Simulation summary

compound; space group; system; theory; remark; result
Sr₂ZrIrO₆; P4/mmm; -; PBE; -; spin polarisation near the Fermi level -9.94 %
Ca₂MnNbO₆; P4/mmm; -; PBE; doubtful; spin polarisation near the Fermi level -16.37 %
VWSe₄; -; sheet; PBE; doubtful; "spin polarisation near the Fermi level -16.00 %; max. atomic spin moment ms 0.288 μ_B"
VReTe₄; P6̄m2; under 3 GPa; optB86b-vdW; -; "spin polarisation near the Fermi level -33.78 %; max. atomic spin moment ms 0.625 μ_B"
Ba2CuMoSe6; I4/m; -; AM05; -; "spin polarisation near the Fermi level 81.36 %; max. atomic spin moment ms 1.034 μ_B"
ReWS₃Se; P3m1; -; LDA; doubtful; spin polarisation near the Fermi level -15.00 %
Co₃GeSnS₂; R3̄m; AFM, alternating (0001) planes; PBEsol; doubtful; spin polarisation near the Fermi level 7.88 %
Dy₂IrNi; Fm3̄m; uniaxial [001] strain of +1.5%; r2SCAN; -; "spin polarisation near the Fermi level -86.55 %; max. atomic spin moment ms 4.771 μ_B"
Bi2RuFeO6; R3; +2% biaxial strain in the (0001) plane; PBE; -; "spin polarisation near the Fermi level 29.01 %; max. atomic spin moment ms 3.601 μ_B"
Ru5Co; P-6m2; -; PBEsol; -; spin polarisation near the Fermi level -1.62 %
DyNbS₄; I4̄m2; under 3 GPa; LDA; -; "spin polarisation near the Fermi level -95.60 %; max. atomic spin moment ms 4.838 μ_B"
Fe2Pt3; I4/mmm; -; WC; doubtful; spin polarisation near the Fermi level -33.25 %